Calculated properties

ZnMg₂O₃ (Cmcm) | AM05 (remark: doubtful: it includes the strain energy of another functional's geometry) | formation energy: -2.30 eV per atom
CrAuSe4 (P2/m) | MACE-MPA-0 (machine-learned potential) | formation energy: -0.27 eV per atom
Pb₃Zn₂Te₅ (I4̄m2) | r2SCAN meta-GGA | formation energy: -0.32 eV per atom
Mg₂CaSb₂ (P3̄m1) | DFT (PBEsol) | formation energy: -0.73 eV per atom
ordered InP₀.₇₅Sb₀.₂₅ (Pmm2) | DFT-LDA | formation energy: -0.16 eV per atom
MgPbSeTe (R3m) | PET-MAD-S 1.6 (machine-learned potential) | formation energy: -0.88 eV per atom
Hg₃BeS₄ (P4̄3m) | TM | formation energy: -0.33 eV per atom
Cs5ClI4 (Immm) | PET-MAD-S 1.6 (machine-learned potential) | formation energy: -1.96 eV per atom
In₂Au (R3̄m) | HSE06 hybrid DFT | formation energy: -0.07 eV per atom [observed: In2Au (Fm-3m): formation enthalpy -18 kcal/mol (298.15 K)]
PtRuW₂ (I4/mmm) | r²SCAN+SOC | formation energy: -0.15 eV per atom
Mo3IrRuAl3 (P3m1) | HSE06 hybrid DFT (remark: doubtful: it includes the strain energy of another functional's geometry) | formation energy: -0.37 eV per atom
BaPtH2 (R-3m) | r2SCAN meta-GGA | formation energy: -0.70 eV per atom
Al₂ScYN₄ (P2/m) | r2SCAN meta-GGA | formation energy: -1.60 eV per atom
TiSi₃C₄ (R3m) | revTPSS (remark: doubtful: it includes the strain energy of another functional's geometry) | formation energy: -0.25 eV per atom
LaSnSbO6 (P312) | r2SCAN meta-GGA | formation energy: -2.35 eV per atom
ordered GaAlTe₂.₅S₀.₅ (Cm) | r²SCAN+D3(BJ) | formation energy: -0.49 eV per atom